{"compound": "NiCeSi2", "space_group": "#63", "method": "PBEsol", "density of states within about 0.2 eV of the Fermi level [states/eV per atom]": 1.087}
{"compound": "TiWSi2", "space_group": "#25", "system": "ε_biax = +2% in the (001) plane, all other strains zero", "method": "PBEsol", "density of states within about 0.2 eV of the Fermi level [states/eV per atom]": 0.405, "mean Fermi velocity [10⁵ m/s]": 5.952, "energy relative to the unstrained cell [meV/atom]": 15.35, "mean in-plane stress, positive in tension [GPa]": 8.571}
{"compound": "CdVHf", "space_group": "#107", "method": "PBEsol", "density of states within about 0.2 eV of the Fermi level [states/eV per atom]": 0.995, "mean Fermi velocity [10⁵ m/s]": 2.637}
{"compound": "antimony (Sb)", "space_group": "#221", "method": "r2SCAN", "density of states within about 0.2 eV of the Fermi level [states/eV per atom]": 0.458, "mean Fermi velocity [10⁵ m/s]": 16.59}
{"compound": "FeCoNi2", "space_group": "Pmm2", "system": "-1% uniaxial strain along [001]", "method": "LDA", "density of states within about 0.2 eV of the Fermi level [states/eV per atom]": 1.101, "mean Fermi velocity [10⁵ m/s]": 2.504, "spin polarisation near the Fermi level [%]": -64.53, "largest spin moment on one atom [μB]": 2.555, "energy relative to the unstrained cell [meV/atom]": 0.936, "uniaxial stress, positive in tension [GPa]": -2.860}
{"compound": "rock-salt scandium nitride", "space_group": "#225", "method": "PBEsol", "density of states within about 0.2 eV of the Fermi level [states/eV per atom]": 0.029, "shear modulus (Hill average) [GPa]": 169.4, "Young's modulus (Hill average) [GPa]": 402.4, "elastic constant C11 [GPa]": 433.6, "elastic constant C12 [GPa]": 105.2, "elastic constant C44 [GPa]": 173.0}
{"compound": "CdPbH4", "space_group": "#123", "system": "under an applied pressure of 2 GPa", "method": "WC", "density of states within about 0.2 eV of the Fermi level [states/eV per atom]": 0.124}
{"compound": "TiHf2N3", "space_group": "#164", "system": "under biaxial strain of -4.5% in the (0001) plane", "method": "r2SCAN", "density of states within about 0.2 eV of the Fermi level [states/eV per atom]": 0.308}
{"compound": "δ-AuSn", "space_group": "P63/mmc", "method": "vdW-DF", "density of states within about 0.2 eV of the Fermi level [states/eV per atom]": 0.307, "mean Fermi velocity [10⁵ m/s]": 11.86}
{"compound": "ZrSiGe2", "space_group": "#25", "method": "PBEsol", "remark": "doubtful", "density of states within about 0.2 eV of the Fermi level [states/eV per atom]": 0.348, "mean Fermi velocity [10⁵ m/s]": 6.114}
{"compound": "MoHfN2", "space_group": "#187", "system": "ε_biax = +2.4% in the (11-20) plane, all other strains zero", "method": "PBE", "density of states within about 0.2 eV of the Fermi level [states/eV per atom]": 0.401, "mean in-plane stress, positive in tension [GPa]": 16.01}
{"compound": "FeCuBaYO5", "space_group": "#99", "system": "uniaxial strain ∥ [001]: +3%", "method": "revPBE", "density of states within about 0.2 eV of the Fermi level [states/eV per atom]": 0.213, "spin polarisation near the Fermi level [%]": -18.54, "largest spin moment on one atom [μB]": 3.155}
{"compound": "FeNiI4", "space_group": "C2/m", "method": "rev-vdW-DF2", "density of states within about 0.2 eV of the Fermi level [states/eV per atom]": 0.902, "spin polarisation near the Fermi level [%]": -71.31, "largest spin moment on one atom [μB]": 3.374}
{"compound": "Mo2Ta", "space_group": "#69", "method": "LDA", "density of states within about 0.2 eV of the Fermi level [states/eV per atom]": 0.535}
{"compound": "Ti3ZrSi2Ge2", "space_group": "#6", "system": "under biaxial strain of -1% in the (001) plane", "method": "PBE", "density of states within about 0.2 eV of the Fermi level [states/eV per atom]": 0.392}
{"compound": "HfZrNb2N4", "space_group": "Pmm2", "system": "+2% biaxial strain in the (001) plane", "method": "WC", "density of states within about 0.2 eV of the Fermi level [states/eV per atom]": 0.436}